First-principles data

| crystal | symmetry | case | method | remark | specific surface energy [J m⁻²] |
|---|---|---|---|---|---|
| Na3V2Mn2H12 | P-4 | (211) surface | r2SCAN+rVV10 | - | 0.62 |
| ZrTiO4 | P2/c | (010) surface | DFT-r2SCAN | - | 0.74 |
| orthorhombic CdSbAs(211) slab | I2_12_12_1, orthorhombic | - | r2SCAN+rVV10 | - | 0.60 |
| Co3NiAlSi3 | P1 | (1-12) surface, no spin | DFT-r2SCAN | - | 2.16 |
| tetragonal TiTa2Co9(100) slab | P4/mmm, tetragonal | - | DFT-r2SCAN | - | 2.65 |
| CuFe2O2F4 | P42/mnm | (201) surface | r2SCAN+rVV10 | - | 1.11 |
| orthorhombic ordered Rb0.25K0.5Li0.25Ge0.5Si0.5(011) slab | Pnma, orthorhombic | - | DFT-r2SCAN | perhaps lowered by a distortion | 0.35 |
| orthorhombic V7Tc7Ni3Al4B14(111) slab | Amm2, orthorhombic | ISPIN = 1 | DFT-r2SCAN | - | 2.42 |
| orthorhombic TaOs8C(110) slab | Cmcm, orthorhombic | - | DFT-r2SCAN | - | 3.45 |
| BiPO4 | C2/c | (14-1) surface | DFT-r2SCAN | perhaps lowered by a distortion | 0.56 |
| hexagonal Zr5Pb3Si(21-30) slab | P6_3/mcm, hexagonal | - | DFT-r2SCAN | - | 1.43 |
| monoclinic GeO2 (germanium oxide) | P2_1/c, monoclinic | (101) surface plane | DFT-r2SCAN | - | 1.56 |
| Ca6CoPd8Si3 | C2/m | (33-1) surface, no spin | DFT-PBEsol | - | 1.23 |
| Co3Pt | Pm-3m | (111) surface | DFT-r2SCAN | - | 2.06 |
| monoclinic HfNb5C4(11-2) slab | C2/m, monoclinic | - | DFT-r2SCAN | - | 2.14 |
| tetragonal Co3Ga(100) slab | P4/mmm, tetragonal | - | DFT-r2SCAN | - | 2.07 |
| orthorhombic VMnC(212) slab | P2_12_12, orthorhombic | - | DFT-r2SCAN | - | 2.50 |
| cubic Sc3ZrGeAs3(100) slab | Pm-3m, cubic | - | DFT-r2SCAN | - | 0.79 |
| triclinic Li2Mn2GaTe5(1-11) slab | P1, triclinic | - | DFT-r2SCAN | - | 0.35 |
| monoclinic GeTcO4(10-1) slab | P2/c, monoclinic | - | DFT-r2SCAN | - | 1.48 |
| tetragonal CsAsTe(110) slab | I-4, tetragonal | - | r2SCAN+rVV10 | - | 0.10 |
| trigonal ScWRe2C3(0001) slab | P3m1, trigonal | - | DFT-r2SCAN | - | 3.26 |
| orthorhombic YFeSi2(010) slab | Cmcm, orthorhombic | - | DFT-r2SCAN | - | 1.49 |
| tetragonal Ta2OsSi(130) slab | P4_2/n, tetragonal | - | DFT-PBEsol | - | 2.72 |
| triclinic CdBr3Cl2(011) slab | P-1, triclinic | - | r2SCAN+rVV10 | - | 0.18 |
| orthorhombic K2TlBi2F10(051) slab | Pmmm, orthorhombic | - | DFT-r2SCAN | - | 0.26 |
| trigonal LiScTe2(01-13) slab | P-3m1, trigonal | - | r2SCAN+rVV10 | - | 0.52 |
| tetragonal BaCu2S2(114) slab | - | - | DFT-r2SCAN | - | 0.52 |
| hexagonal AcVGe3(30-31) slab | P6_3/mmc, hexagonal | - | DFT-PBEsol | - | 1.29 |
| trigonal Be6Al2O9(2-1-11) slab | P-31m, trigonal | - | DFT-r2SCAN | - | 1.78 |
| monoclinic Ni3Sn4(11-1) slab | C2/m, monoclinic | ISPIN = 1 | DFT-r2SCAN | - | 1.07 |
| cubic Fe11Co2Pd3(221) slab | Pm-3m, cubic | - | DFT-r2SCAN | - | 2.31 |